Task: estimate the r2SCAN+SOC result for the (001) surface of Ta3Al [Cmcm] (9.3 Å film).
Answer: work function φ 4.87 eV

Q: What does DFT-r2SCAN give for the Zn-In compound Zn<sub>2</sub>In<sub>3</sub> [P4/mbm]?
A: The calculated band-gap energy is 0.00 eV.

Task: estimate the DFT-r2SCAN result for the (010) surface of Rb2HOCl [P21/m] (6.6 Å film).
Answer: surface formation energy 0.27 J/m2

Task: estimate the DFT-PBEsol result for the Fe-Co-Ni compound FeCo<sub>2</sub>Ni<sub>2</sub> [R3m].
Answer: mean density of states in a window of roughly ±0.2 eV centred on E<sub>F</sub> 1.178 states/eV per atom, spin polarisation in the vicinity of the Fermi level -61.75 %, Voigt–Reuss–Hill shear modulus 84.73 GPa, VRH Young's modulus 223.8 GPa, elastic modulus C<sub>11</sub> 353.9 GPa and elastic modulus C<sub>12</sub> 161.9 GPa